According to HSE06, a Pt_i center in ferroelectric lithium niobate (space group R3c) (with the pure elements as reservoirs) (remark: a lower state may be missing; an unsure finite-size correction; the guest may have taken a host atom's site; a hybrid suits this metal reservoir poorly; not checked against measurements) has a formation energy in the +6 charge state with the Fermi level at the valence band maximum of -9.78 eV.
At the optB88-vdW on rev-vdW-DF2 geometries level, an ordered monolayer of the carboxylic acid C7HF5O2 (R-COOH → RCOO* + ½ H2, R = pentafluorophenyl) on unmodified cobalt (0001) (3.81 molecules per nm², 2 per cell) (remark: not checked against measurements; uncertain by about 0.2 μB) shows a change in spin moment of the ferromagnetic slab upon adsorption of -0.1 μB per molecule.
According to ωB97M-V//ωB97X-D3(BJ), the gas-phase ion-pair process e⁻ + Y(OAc)3 → Y(OAc)2⁺ + OAc⁻ + e⁻ (remark: not checked against measurements) has a thermochemical onset at 0 K of 8.14 eV.
At the ωB97X-D3(BJ) level, gaseous Mg(OH)(hfac) (name: (hexafluoroacetylacetonato)(hydroxo)magnesium) shows a Hirshfeld partial charge on magnesium of 0.70 e, a Hirshfeld charge on the OH ligand of -0.39 e and a q_Hirshfeld(hfac) of -0.31 e.
At the r²SCAN+rVV10 level, the band of the symmetric N-C stretch of CH3 bonded to N (one mode per cell) at the reacting site after the step Ge-H* + SiMe3(NMe2) → Ge-NMe2* + SiHMe3 on Ge(100)-(2×1), with one H on each dimer atom (1.3 nm² cell) (remark: the product may have lower forms) shows a harmonic vibrational frequency of 951 cm^-1 and a harmonic wavenumber after deuteration (H → D) of 825 cm^-1.
According to HSE06 on r²SCAN geometries, an O atom (of a hydroxyl; neighbours In at 2.14 Å (which has 5 O), In at 2.15 Å (6 O); H at 1.000 Å; 1.0 Å from the defect) at interstitial H (charge -1; as a hydroxyl; nearest metals In at 2.6 Å, In at 2.7 Å, In at 2.7 Å, In at 3.0 Å and In at 3.1 Å) in amorphous InZnO_x (In/Zn = 5/1) (remark: such values missed their lab check; a learned potential made the glass; it may ionize in a larger cell; metals trap two of the electrons, and in HSE06 such forms are almost never as stable as charge +1; includes a lasting rearrangement of the glass) has a ¹⁷O quadrupole coupling C_Q (eQV_zz/h) of 5.59 MHz and an asymmetry parameter of the nuclear quadrupole interaction of 0.47.
According to r²SCAN ΔSCF on r²SCAN+rVV10 geometries, a surface O atom (bonded to H and 3 La, and to Zr of the adsorbate; donating an H bond to N; 0.1 Å below the adsorbate-free surface's top heavy atom) beside the adsorbed product of the step O-H* + Zr(NMe2)4 → O-Zr(NMe2)3* + HNMe2 on hydroxylated hexagonal La2O3(0001) surface at a coverage of 10.0 OH nm⁻² (coverage 0.83 per nm²) (remark: its lab check passed, but had no case like this; one of several forms of this termination; the surface is metastable, as it has a lower form; the substrate's O line converged slowly; the product may have lower forms; a little less sure, as it converged slowly) has an EB(O 1s) − EB(substrate O 1s) of 2.06 eV and a final-state (screening) contribution to the O 1s binding energy shift from the substrate line of 1.08 eV.
At the RPBE level, an isolated Co adatom on 2 ML of pseudomorphic Pt on Ru(0001) (remark: not checked against measurements; the adatom is metastable, as it's lower once it enters or rearranges the surface; the added element's arrangement is assumed) shows a lowest-barrier direction's hop activation energy of 0.170 eV.
According to HISS, indium interstitial close to the amorphous Al2O3/amorphous InGa3Zn2O8 interface (1.7 Å into the amorphous InGa3Zn2O8 from interface 1, bonded to 5 O at charge +3, bonded to 3 O + 1 Zn at charge +1) (remark: one site in one model; includes a wider rearrangement of the stack; not converged with the cell's size; the same calculation in HSE06 missed its lab check) has an effective correlation energy U_eff at charge state +2 of -0.91 eV.
At the r²SCAN+rVV10//rev-vdW-DF2 level, SiHCl3* on Si-terminated IrSi(011) (b < a < c) at a preadsorbed Ir coverage of 19.1 nm⁻² (1.57 nm² cell) (remark: the same calculation in rev-vdW-DF2 missed its lab check on clean surfaces; the surface itself rearranges; it may split as it lands; it binds differently on the clean surface) shows a change in adsorbate binding energy from the clean surface (positive = weakened, negative = strengthened) of -0.33 eV.
According to r²SCAN+rVV10, a surface O atom (bonded to Ga, and to W of the adsorbate; 0.1 Å below the adsorbate-free surface's top heavy atom) beside the adsorbed product of the step O-H* + WF6 → O-WF5* + HF on (110) surface of GaAs with one OH group bound to each outermost gallium atom and one hydrogen atom to each outermost arsenic atom (coverage 0.74 per nm²) (remark: the surface is metastable, as it has a lower form; the product may have lower forms) has a bond length d(O-Ga) of 1.89 Å and a surface–adsorbate O–W bond length of 1.79 Å.
At the HSE06 level, a Ta_i center in alpha-alumina (charge +2, spin 1/2, about Ci symmetry, nucleus: Al with 6 O at 1.80 to 2.01 Å, 2.9 Å from the atom with the most spin, mean of 2 alike) (remark: this charge is never the stable one; the sign means little, as η is near 1) shows a quadrupole coupling constant CQ(²⁷Al) of -3.31 MHz and a nuclear quadrupole coupling asymmetry η of 1.
According to LAK on r²SCAN geometries, an O atom (bonded to 1 In, 1 Ga and 1 Zn; 2.98 Å from the defect) at interstitial H (charge -1; as H on metal; nearest metals Ga at 1.8 Å, Zn at 1.8 Å, Zn at 2.8 Å, In at 2.9 Å and Ga at 3.1 Å) in amorphous indium gallium zinc oxide with an atomic ratio of In:Ga:Zn = 1:3:2 (remark: such values missed their lab check; a learned potential made the glass; usually not the lowest form at this charge) has a ¹⁷O quadrupole coupling C_Q (eQV_zz/h) of 4.89 MHz.
At the r²SCAN on HSE06 geometries level, the B_Si–N_O center in orthorhombic disilicon dinitride oxide (Si2N2O) (space group Cmc21) (charge -1, spin 1/2, about C1 symmetry, nucleus: N with 1 B at 1.60 Å and 2 Si at 1.70 to 1.71 Å, 2.43 Å from the atom with the most spin) shows a ¹⁴N quadrupole coupling constant e²qQ/h of -2.05 MHz and a ∫(ρ↑ − ρ↓) dV over the atom's Voronoi cell of 0.067 electrons.
At the transition-state theory on r²SCAN+rVV10 level, one Kr atom in LaAlO3 in non-crystalline form (at one cell's bottleneck, in a ring of 1 Al, 4 La and 5 O atoms, centred 1.32 Å from the nearest atom of the undisturbed glass, closest contact Kr to O 2.73 Å) (remark: not checked against measurements; a learned potential made the glass; bonds of the glass change; a lower path may be missing; uncertain by an order of magnitude or more; a real film may be far more permeable) shows a log₁₀[P/(mol m⁻¹ s⁻¹ Pa⁻¹)] (that cell, dilute gas, 25 °C) of -95.3, a log₁₀[P/(mol m⁻¹ s⁻¹ Pa⁻¹)] (that cell, dilute gas, 200 °C) of -65.3 and a log₁₀[P/(mol m⁻¹ s⁻¹ Pa⁻¹)] (that cell, dilute gas, 400 °C) of -50.1.
According to PBEsol, random substitution of rhodium by molybdenum in cubic rhodium (Rh) (space group Fm-3m) (2.9 per 100 lattice sites) has an atomic RMSD from ideal lattice sites of 0.02 Å and an ε₁,max over all cells, relative to the perfect crystal at equal volume, ±2 points of 0.1 %.
At the rev-vdW-DF2 level, N(CH3)2 on the mixed aluminum/ruthenium-terminated RuAl (110) surface shows a Bader charge on the adsorbate (net) of -0.63 e, a ΔΦ upon adsorption (1 adsorbate per 1.01 nm²) of -0.58 eV and a highest unscaled harmonic adsorbate frequency ω_max of 2955 cm^-1.
According to PBEsol ΔSCF on r²SCAN+rVV10 geometries, an O atom (in CO; bonded to C; one of 2 alike) of the adsorbed product of the step W(CO)5* → W(CO)4* + CO* (earlier: W(CO)6 dissociates at its bond to CO) on Cu(111) (clean surface) (coverage 1.14 per nm²) (remark: its lab check passed, but had no case like this; the product may have lower forms) has an O 1s BE (vs. EF, one-point calibration to experiment) of 531.43 eV.
At the r2SCAN level, C on P's site next to C on P's site in zinc-blende InP (space group F-43m) (charge +2, Cs symmetry, local vibrational mode: the 3rd highest of 5, in a phonon gap) (remark: less sure, as it changed much with one k-point) shows an E_kin(atom)/E_kin(mode) for the other of the two C atoms in the defect of 0.70, a mode kinetic energy fraction on one of the two defect C atoms of 0.18, a mode kinetic energy fraction on In at 2.30 Å from the defect's C of 0.02 and an angle of the mode eigenvector to a ⟨100⟩ axis at the second of the defect's two carbon atoms of 20 deg.
According to r²SCAN-D4//ωB97X-D3(BJ), the gas-phase silylation Ru(CH2CHCH2)2(COD) + Si2H6 → Ru(CH2CHCH2)(SiH3)(COD) + SiH3CH2CHCH2 (cod: 1,5-cyclooctadiene) (remark: not checked against measurements) has an enthalpy of reaction at 298 K of 21.2 kJ/mol.
According to r2SCAN, tetragonal niobium trialuminide (NbAl3) (space group I4/mmm) (D022 structure, in uniaxial strain normal to (110), lateral lattice held) has an initial uniaxial-strain modulus of 333 GPa.
At the r²SCAN on r²SCAN+rVV10 geometries level, an O atom (in C13H17HfO; bonded to C and Hf, and to Mo of the surface) of reacted Hf(MeCp)2Me(OMe) (split into C13H17HfO (on Mo and O) and CH3 (on Mo)) on Mo(110), with half a layer of O in threefold hollows (2×1) (coverage 0.55 per nm²) (remark: other products may be lower) shows a Bader charge on O in the ground state of -1.21 e, a Bader atomic charge q(O) in the core-hole final state, hole charge counted of -0.74 e and a Bader electrons gained by the adsorbate upon core-hole creation (overestimates the charge transfer) of 0.46.
At the r²SCAN+rVV10 level, the band of the torsion of OH bonded to Ga (5 modes per cell) on GaN(10-10) with 1 ML OH atop surface Ga and 1 ML H atop surface N (one per site) (1.0 nm² cell) shows a harmonic vibrational frequency of the band's lowest mode of 486 cm^-1 and a highest harmonic frequency in the band of 502 cm^-1.
According to PBEsol ΔSCF on HSE06 geometries, a Si atom (bonded to 1 O at 1.68 Å and 3 Si at 2.33 to 2.44 Å; bonded to the added O; 0.9 Å into the Si from the interface) at a Si dangling bond (backed by three Si, a model of the Pb1 centre) with added O (charge +1; 0.5 Å into the Si from the interface) in a stack of Si4O5N2/Si(001) (remark: atoms' shifts narrowly missed their lab check; one small model of the interface; the frozen core made Si's shifts 12% too large in test molecules) has a change in the same atom's Si 2p binding energy on introducing the defect of 1.41 eV, a Si 2p core-level shift in the initial-state approximation, with respect to the same atom in the absence of the defect of 1.43 eV and a contribution of final-state screening to the silicon 2p XPS shift compared with the same atom without the defect of -0.02 eV.